First-principles data

Calculations on the elementary step Ru(acac)2(CO)2(ads) → Ru(acac)(CO)2(ads) + acac(ads) on Al-precovered Ru(0001) (13.2 Al/nm²) (1.59 nm² cell, acac: acetylacetonate) with rev-vdW-DF2 (remark: the surface itself rearranges; the search may have missed a lower arrangement of the layer) yield a ruthenium-carbon distance in the activated complex (bond being broken) of 3.16 Å, a magnitude of the imaginary vibrational wavenumber at the saddle point, slab kept rigid of 58 1/cm, a net adsorbate charge at the transition state from Bader analysis of -5.38 e and a ZPE difference between transition state and initial state of -0.04 eV.